Simulation summary

Crystal, Symmetry, System, Method, Result
Co3Al2B2, Cmmm, -, r2SCAN, bulk modulus 207 GPa
In2TaPO8, Cmmm, at 6 GPa, PBEsol, calculated bandgap energy 1.18 eV
FeCoPt2Ni2, P-6m2, at 6 GPa, r2SCAN, volume per atom 12.3 A^3/atom
TaVPt4Ni2, C222, -, PET-OMat-S (machine-learned potential), VRH shear modulus G 92.09 GPa; aggregate Young's modulus Y (VRH) 244.6 GPa; Poisson's ratio (Voigt–Reuss–Hill average) 0.328; polycrystalline P-wave velocity 4.692 km s⁻¹; isotropic aggregate VS 2.374 km s⁻¹; θD^el 326.1 K